Computed values

Within DD-PBE0 on HSE06 geometries, oxygen at the nitrogen position neighboring hafnium at the aluminum position in wurtzite AlN (P63mc) (charge +1, spin 1/2, about C1 symmetry, nucleus: N with 4 Al at 1.88 to 1.90 Å, 3.61 Å from the atom with the most spin) (remark: the sign means little, as η is near 1) is found to have an e²Qq/h (¹⁴N) of -0.22 MHz.